Simulation summary

| Crystal | Space group | System | Theory | Remark | Result |
|---|---|---|---|---|---|
| Co(acac)2 adsorbed on Si-terminated CoSi2(111) precovered with 4.0 CH3 per nm² | - | 1.49 nm² cell, acac: acetylacetonate | r²SCAN+rVV10//rev-vdW-DF2 | the same calculation in rev-vdW-DF2 missed its lab check on clean surfaces; the surface itself rearranges; may be bound too weakly, as this method favours another spin; it binds differently on the clean surface | change in adsorption energy relative to the clean surface (positive = weaker binding) 0.29 eV |
| tetragonal IrO2 | P42/mnm, tetragonal | gallium dopant on an iridium site, chemical-potential range limited by precipitation of the pure elements or by vacancies forming spontaneously, without other compounds as competing phases | optB86b-vdW on r²SCAN geometries | not checked against measurements | solution energy of Ga under Ir-rich conditions, relative to bulk Ga -2.62 eV; solution energy of Ga under O-rich conditions, relative to bulk Ga -5.46 eV |
| amorphous indium gallium zinc oxide with an atomic ratio of In:Ga:Zn = 10:1:1 | - | O atom (bonded to 3 In; 3.53 Å from the defect) at an O vacancy with one H 2.7 Å away (charge -1; as H on metal; the missing O was bonded to 3 In; the metals nearest to the vacant site are Ga at 1.6 Å, In at 2.1 Å, In at 2.1 Å, In at 2.2 Å and In at 3.9 Å) | LAK on r²SCAN geometries | such values missed their lab check; a learned potential made the glass; it may ionize in a larger cell; metals trap two of the electrons, and in HSE06 such forms are almost never as stable as charge +1 | ¹⁷O quadrupolar coupling constant C_Q -4.14 MHz |
| monoclinic HfO2 | - | indium dopant on a hafnium site adjacent to a niobium dopant on a hafnium site, charge +1, spin 1/2, about C1 symmetry, nucleus: O with 2 Hf at 2.14 to 2.23 Å and 1 In at 2.21 Å, with the most spin | r²SCAN on HSE06 geometries | in a test radical the isotropic part was over 25% off the all-electron value | Fermi contact hyperfine coupling a_iso of ¹⁷O -84.4 MHz; ¹⁷O anisotropic HFCC A_aniso (A∥ = A_iso + 2A_aniso) -106 MHz |
| the reaction HI* → H* + I* on Ir(111) precovered with 5.8 I per nm² | - | 1.03 nm² cell | harmonic transition-state theory on optB88-vdW//rev-vdW-DF2 | the same calculation in rev-vdW-DF2 missed its lab check on clean surfaces' barriers | log10 of the rate constant of the forward reaction in s⁻¹ at 200 °C 11.3; log10 of the rate constant of the forward reaction in s⁻¹ at 300 °C 11.6; log10 of the rate constant of the forward reaction in s⁻¹ at 400 °C 11.8; log10 of the reverse rate constant in s⁻¹ at 300 °C, per site at unit coverages 5.0 |
| GaP (F-43m) with Cd replacing 1.56% of the Ga atoms (3.9×10²⁰ cm⁻³) | - | periodic dopants in the neutral charge state, lattice vectors of the r2SCAN-relaxed undoped host, spin-orbit effects omitted | TASK on r²SCAN geometries | not checked against measurements | energy of the L valley above the CBM (undoped) 0.232 eV; change with doping in the height of the L valley above the conduction band edge -0.006 eV; energy of the Γ valley above the CBM (undoped) 0.797 eV; change in Γ-valley energy upon doping, measured from the conduction band edge -0.030 eV |
| protonolysis reaction AlCl3(g) + HBr(g) → AlBrCl2(g) + HCl(g) | - | - | PW6B95-D3(BJ)//ωB97X-D3(BJ) | - | enthalpy change from reactants to products at 298 K 1.0 kJ/mol |
| amorphous indium gallium zinc oxide with an atomic ratio of In:Ga:Zn = 1:4:1 | - | Ga atom (bonded to 4 O; 2.52 Å from the defect) at interstitial H (charge -1; as a hydroxyl; nearest metals Ga at 2.5 Å, In at 2.7 Å, In at 2.8 Å, In at 3.2 Å and Ga at 3.2 Å) | LAK on r²SCAN geometries | such values missed their lab check; a learned potential made the glass; metals trap two of the electrons, and in HSE06 such forms are almost never as stable as charge +1 | NQCC C_Q for Ga-71 11.4 MHz |